DFT results

perovskite KNiF₃ (Pm3̄m, cubic), u change: 4.0 by Exact exchange alone, on PBE+U's orbitals => J1 (EXX only, AFM positive) 0.900 meV